N2 on a-HfO2 with 6.7 F per nm², coverage 0.84 per nm², intact; r2SCAN+rVV10 (remark: one small patch, and a learned potential made the glass; the surface is metastable, as it has a lower form); shortest N(adsorbate)-Hf(surface) bond length: 2.53 Å; maximum change in N–N bond length upon adsorption: -0.002 Å